First-principles data

Compound; Symmetry; Case; Method; Remark; Isotropic ²⁹Si hyperfine coupling a [MHz]; Axial ²⁹Si hyperfine coupling b (A∥ = a + 2b) [MHz]
diamond cubic Si; Fd-3m; substitutional Au impurity, charge +1, spin 1, about Cs symmetry, nucleus: Si with 4 Si at 2.34 to 2.37 Å, 3.92 Å from the atom with the most spin; DD-PBE0 on HSE06 geometries; "the ground state is unsure; the isotropic part lacks core polarization"; -5.21; -1.97